Computed values

[HSE06 on r²SCAN+rVV10 geometries] antipolar Pbca-HfO2 with 3.12% O-site vacancies that are not charge-compensated, Hf32O62 cell at its equilibrium lattice parameters (remark: not checked against measurements): energy relative to the polar Pca21 phase = -14.0 meV per formula unit
[LDA] antipolar orthorhombic (Pbca) ZrO2 with Mn on 3.12% of the cation sites and compensating vacancies on 1.56% of the O sites, stress-free, one quasi-random Zr31MnO63 cell (remark: not checked against measurements): energy relative to the polar Pca21 phase = -9.8 meV per formula unit
[GGA-PBEsol] tetragonal (P42/nmc) HfO2 with Al on 12.5% of the cation sites and compensating vacancies on 3.12% of the O sites, with the dopants filling adjacent cation planes in turn, normal to the polar phase's c axis, stress-free, Hf28Al4O62 cell (remark: the same calculation in r2SCAN+rVV10 missed its lab check; the tetragonal cell is distorted, and is tetragonal only on average): energy relative to the polar Pca21 phase = 4.5 meV per formula unit
[r²SCAN+rVV10] Cd-substituted m-phase ZrO2 (P21/c) with a Cd cation fraction of 9.38% and a compensating O-vacancy fraction of 4.69%, zero stress, one Zr29Cd3O61 special quasirandom structure (SQS) (remark: not checked against measurements; the polar phase is strongly distorted): energy relative to the polar Pca21 phase = -27.5 meV per formula unit
[HSE06 on r²SCAN+rVV10 geometries] antipolar Pbca polymorph of HfO2 co-substituted with lanthanum (12.5% of metal sites) and cerium (6.25% of metal sites) and compensated by oxygen vacancies (3.12% of oxygen sites), zero stress, one Hf26La4Ce2O62 special quasirandom structure (SQS) (remark: not checked against measurements; the polar phase is strongly distorted): energy relative to the polar Pca21 phase = 9.1 meV per formula unit
[HSE06 on r²SCAN+rVV10 geometries] antipolar orthorhombic (Pbca) Hf0.5Zr0.5O2 with Gd on 3.12% of the cation sites, Ga on 3.12% of the cation sites and compensating vacancies on 1.56% of the O sites, stress-free, one quasi-random Hf15Zr15GdGaO63 cell (remark: not checked against measurements): energy relative to the polar Pca21 phase = -8.8 meV per formula unit
[r²SCAN] 6.25 cat.% La + 6.25 cat.% Al co-doped tetragonal Hf0.5Zr0.5O2 (P42/nmc) with compensating O vacancies on 3.12% of O sites, zero stress, one Hf14Zr14La2Al2O62 special quasirandom structure (SQS) (remark: the same calculation in r2SCAN+rVV10 missed its lab check; the polar phase is strongly distorted; the tetragonal cell is distorted, and is tetragonal only on average): energy relative to the polar Pca21 phase = -33.1 meV per formula unit
[HSE06 on r²SCAN+rVV10 geometries] monoclinic (P21/c) ZrO2 with Nb on 3.12% of the cation sites and N on 1.56% of the anion sites, stress-free, one quasi-random Zr31NbO63N cell (remark: not checked against measurements): energy relative to the polar Pca21 phase = -65.0 meV per formula unit
[GGA-PBEsol] non-polar orthorhombic (Pbcn) HfO2 with Ce on 12.5% of the cation sites, with the dopants clustered on neighbouring sites, Hf28Ce4O64 cell at its equilibrium lattice parameters (remark: not checked against measurements): energy relative to the polar Pca21 phase = 61.0 meV per formula unit
[LDA] antipolar Pbca-Hf0.25Zr0.75O2 with 6.25% O-site vacancies that are not charge-compensated, zero stress, one Zr24Hf8O60 special quasirandom structure (SQS) (remark: not checked against measurements): energy relative to the polar Pca21 phase = -16.3 meV per formula unit
[r²SCAN+rVV10] tetragonal (P42/nmc) ZrO2 with Si on 6.25% of the cation sites, with the dopants filling adjacent cation planes in turn, normal to the polar phase's b axis, stress-free, Zr30Si2O64 cell (remark: this method missed its lab check): energy relative to the polar Pca21 phase = -89.1 meV per formula unit
[GGA-PBEsol] monoclinic (P21/c) HfO2 with Gd on 12.5% of the cation sites, Ge on 6.25% of the cation sites and compensating vacancies on 3.12% of the O sites, stress-free, one quasi-random Hf26Gd4Ge2O62 cell (remark: not checked against measurements; a more distorted form of the stress-free monoclinic phase is lower): energy relative to the polar Pca21 phase = -17.0 meV per formula unit
[HSE06 on r²SCAN+rVV10 geometries] antipolar orthorhombic (Pbca) ZrO2 doped with 6.25 cat.% Bi, charge-compensated by oxygen vacancies on 1.56% of the O sites, zero stress, one Zr30Bi2O63 special quasirandom structure (SQS) (remark: not checked against measurements): energy relative to the polar Pca21 phase = -0.4 meV per formula unit
[r²SCAN] tetragonal (P42/nmc) ZrO2 with La on 6.25% of the cation sites, Gd on 6.25% of the cation sites and compensating vacancies on 3.12% of the O sites, stress-free, one quasi-random Zr28La2Gd2O62 cell (remark: the same calculation in r2SCAN+rVV10 missed its lab check; the polar phase is strongly distorted): energy relative to the polar Pca21 phase = -26.8 meV per formula unit
[GGA-PBEsol] Ba-substituted m-phase HfO2 (P21/c) with a Ba cation fraction of 6.25% and a compensating O-vacancy fraction of 3.12%, zero stress, one Hf30Ba2O62 special quasirandom structure (SQS) (remark: not checked against measurements): energy relative to the polar Pca21 phase = -12.0 meV per formula unit
[r²SCAN] antipolar orthorhombic (Pbca) Hf0.5Zr0.5O2 with B on 12.5% of the cation sites and compensating vacancies on 3.12% of the O sites, stress-free, one quasi-random Hf14Zr14B4O62 cell (remark: not checked against measurements): energy relative to the polar Pca21 phase = -6.9 meV per formula unit
[r²SCAN] In/Nb co-substituted HfO2 (monoclinic, P21/c) with cation fractions of 6.25% and 6.25%, respectively, zero stress, one Hf28In2Nb2O64 special quasirandom structure (SQS) (remark: not checked against measurements): energy relative to the polar Pca21 phase = -53.3 meV per formula unit
[LDA] antipolar orthorhombic (Pbca) HfO2 with uncompensated vacancies on 4.69% of the O sites, stress-free, Hf32O61 cell (remark: not checked against measurements): energy relative to the polar Pca21 phase = -19.7 meV per formula unit
[r²SCAN] Si:ZrO2 in the antipolar Pbca phase, 6.25 cation% Si, zero stress, one Zr30Si2O64 special quasirandom structure (SQS) (remark: not checked against measurements): energy relative to the polar Pca21 phase = 32.4 meV per formula unit
[r²SCAN] m-phase ZrO2 (P21/c), Ta dopant at 12.5% of cation sites, compensating cation vacancies at 3.12% of cation sites, zero stress, one Zr27Ta4O64 special quasirandom structure (SQS) (remark: not checked against measurements): energy relative to the polar Pca21 phase = -52.2 meV per formula unit
[r²SCAN+rVV10] Sb-doped Pbcn Hf0.5Zr0.5O2 (6.25 cat.% Sb) with compensating O vacancies on 1.56% of O sites, zero stress, one Hf15Zr15Sb2O63 special quasirandom structure (SQS) (remark: not checked against measurements): energy relative to the polar Pca21 phase = 91.2 meV per formula unit
[GGA-PBEsol] Ca/W co-substituted Hf0.5Zr0.5O2 (monoclinic, P21/c) with cation fractions of 6.25% and 6.25%, respectively, zero stress, one Hf14Zr14Ca2W2O64 special quasirandom structure (SQS) (remark: not checked against measurements): energy relative to the polar Pca21 phase = -45.1 meV per formula unit
[HSE06 on r²SCAN+rVV10 geometries] Pbcn-HfO2 containing 12.5 at.% Nb (cation basis) and 6.25 at.% N (anion basis), zero stress, one Hf28Nb4O60N4 special quasirandom structure (SQS) (remark: not checked against measurements): energy relative to the polar Pca21 phase = -15.3 meV per formula unit
[HSE06 on r²SCAN+rVV10 geometries] antipolar orthorhombic (Pbca) ZrO2 doped with 12.5 cat.% Sm, charge-compensated by oxygen vacancies on 3.12% of the O sites, zero stress, one Zr28Sm4O62 special quasirandom structure (SQS) (remark: not checked against measurements; a more distorted form of the stress-free polar phase is lower): energy relative to the polar Pca21 phase = -8.1 meV per formula unit
[r²SCAN+rVV10] tetragonal (P42/nmc) Hf0.5Zr0.5O2:Mg with Mg at a cation-site fraction of 3.12% and compensating V_O at an O-site fraction of 1.56%, zero stress, one Zr16Hf15MgO63 special quasirandom structure (SQS) (remark: this method missed its lab check): energy relative to the polar Pca21 phase = 37.6 meV per formula unit
[r²SCAN] Pbcn-Hf0.5Zr0.5O2 containing 6.25 at.% Sc (cation basis) and 3.12 at.% F (anion basis), zero stress, one Hf15Zr15Sc2O62F2 special quasirandom structure (SQS) (remark: not checked against measurements): energy relative to the polar Pca21 phase = 53.8 meV per formula unit
[r²SCAN+rVV10] monoclinic P21/c phase of Hf0.25Zr0.75O2 with 1.56% uncompensated vacancies on the O sublattice, zero stress, one Zr24Hf8O63 special quasirandom structure (SQS) (remark: not checked against measurements): energy relative to the polar Pca21 phase = -30.1 meV per formula unit
[GGA-PBEsol] antipolar orthorhombic (Pbca) ZrO2 with N on 3.12% of the anion sites and compensating vacancies on 1.56% of the O sites, stress-free, Zr32O61N2 cell (remark: not checked against measurements): energy relative to the polar Pca21 phase = -8.4 meV per formula unit
[GGA-PBEsol] antipolar orthorhombic (Pbca) HfO2 with Mo on 12.5% of the cation sites and compensating vacancies on 6.25% of the cation sites, stress-free, one quasi-random Hf26Mo4O64 cell (remark: not checked against measurements): energy relative to the polar Pca21 phase = 7.4 meV per formula unit
[r²SCAN] Sb-substituted m-phase ZrO2 (P21/c) with a Sb cation fraction of 18.8% and a compensating O-vacancy fraction of 4.69%, zero stress, one Zr26Sb6O61 special quasirandom structure (SQS) (remark: not checked against measurements): energy relative to the polar Pca21 phase = -7.4 meV per formula unit
[GGA-PBEsol] antipolar orthorhombic (Pbca) HfO2 co-doped with 3.12 cat.% La and 3.12 cat.% Nb, zero stress, one Hf30LaNbO64 special quasirandom structure (SQS) (remark: not checked against measurements): energy relative to the polar Pca21 phase = -16.7 meV per formula unit
[LDA] 6.25 cat.% La + 3.12 cat.% Ge co-doped tetragonal Hf0.5Zr0.5O2 (P42/nmc) with compensating O vacancies on 1.56% of O sites, zero stress, one Zr15Hf14La2GeO63 special quasirandom structure (SQS) (remark: the same calculation in r2SCAN+rVV10 missed its lab check): energy relative to the polar Pca21 phase = -30.1 meV per formula unit